cubic antiperovskite Ca3BiN
functional: DFT (r2SCAN)
highest polar longitudinal frequency: 409 cm-1

orthorhombic BaCaZnS3 (space group Cmcm, orthorhombic)
functional: DFT (r2SCAN)
highest polar longitudinal frequency: 337 cm-1

AgCu2PSe4 (space group I-42m)
functional: DFT (r2SCAN)
highest polar longitudinal frequency: 375 cm-1

monoclinic KCa(NH2)3 (space group P21/c, monoclinic)
functional: DFT (r2SCAN)
highest polar longitudinal frequency: 3481 cm-1

Y3MnO7 (space group C2221)
functional: r²SCAN+U and HSE06
highest polar longitudinal frequency: 706 cm-1

La3Al5O12 (space group Ia-3d)
functional: DFT (r2SCAN)
highest polar longitudinal frequency: 798 cm-1

AgNiCoF6 (space group C2/c)
functional: r²SCAN+U and HSE06
highest polar longitudinal frequency: 555 cm-1

Ca2HoTaO6 (space group P21/c)
functional: DFT (r2SCAN)
highest polar longitudinal frequency: 718 cm-1

triclinic NiTa2Te2O10 (space group P-1, triclinic)
functional: r²SCAN+U and HSE06
highest polar longitudinal frequency: 881 cm-1

trigonal CaAs2O6 (space group P-31m, trigonal)
functional: DFT (r2SCAN)
highest polar longitudinal frequency: 786 cm-1

monoclinic LiSm2OsO6 (space group P21/c, monoclinic)
functional: r²SCAN and HSE06
highest polar longitudinal frequency: 701 cm-1

tetragonal ZnInAlSe4 (space group I-4, tetragonal)
functional: r²SCAN and r²SCAN+rVV10
highest polar longitudinal frequency: 384 cm-1

trigonal lithium hexafluoromanganate(IV) (Li2MnF6) (space group P-3m1, trigonal)
functional: r²SCAN+U and HSE06
highest polar longitudinal frequency: 719 cm-1

monoclinic InGaSnO5 (space group P2/m, monoclinic)
functional: DFT (r2SCAN)
highest polar longitudinal frequency: 766 cm-1

NaBaScSi2O7 (space group P21/m)
functional: DFT (r2SCAN)
highest polar longitudinal frequency: 1103 cm-1

monoclinic lithium zinc germanate (Li2ZnGeO4) (space group Pc, monoclinic)
functional: DFT (r2SCAN)
highest polar longitudinal frequency: 814 cm-1

orthorhombic Ag2CdSnS4 (space group Pmn21, orthorhombic)
functional: r²SCAN and r²SCAN+rVV10
highest polar longitudinal frequency: 366 cm-1

monoclinic C6H4CdN4S2 (space group P21/m, monoclinic)
functional: r²SCAN and r²SCAN+rVV10
highest polar longitudinal frequency: 3192 cm-1

spodiosite-type Ca2(PO4)Cl
functional: DFT (r2SCAN)
highest polar longitudinal frequency: 1122 cm-1

monoclinic Bi2Ge2O7 (space group C2/m, monoclinic)
functional: DFT (r2SCAN)
highest polar longitudinal frequency: 946 cm-1

Y2MnTe4 (space group Fd-3m)
functional: r²SCAN+rVV10 and PBEsol+U
highest polar longitudinal frequency: 205 cm-1

triclinic Ca2Ru7O18 (space group P-1, triclinic)
functional: PBEsol+U
highest polar longitudinal frequency: 779 cm-1

Sr2V3O9 (space group P21/c)
functional: r²SCAN+U and HSE06
highest polar longitudinal frequency: 978 cm-1

Tm2CdS4 (space group Fd-3m)
functional: DFT (r2SCAN)
highest polar longitudinal frequency: 327 cm-1

C2H3CuN4 (space group P21/c)
functional: r²SCAN and r²SCAN+rVV10
highest polar longitudinal frequency: 3562 cm-1

monoclinic cesium chromium trichloride (CsCrCl3) (space group C2/c, monoclinic)
functional: r²SCAN+U+rVV10 and HSE06
highest polar longitudinal frequency: 332 cm-1

triclinic ErMoO4Br (space group P-1, triclinic)
functional: DFT (r2SCAN)
highest polar longitudinal frequency: 982 cm-1

SrZnO2 (space group Pna21)
functional: DFT (r2SCAN)
highest polar longitudinal frequency: 587 cm-1

monoclinic bismuth bromide (BiBr3) (space group C2/m, monoclinic)
functional: r²SCAN and r²SCAN+rVV10
highest polar longitudinal frequency: 186 cm-1

TiGeO4 (space group P21/c)
functional: DFT (r2SCAN)
highest polar longitudinal frequency: 802 cm-1

cubic LiInRh4O8 (space group F-43m, cubic)
functional: DFT (r2SCAN)
highest polar longitudinal frequency: 630 cm-1

orthorhombic rubidium triiodide (RbI3) (space group Pnma, orthorhombic)
functional: r²SCAN and r²SCAN+rVV10
highest polar longitudinal frequency: 165 cm-1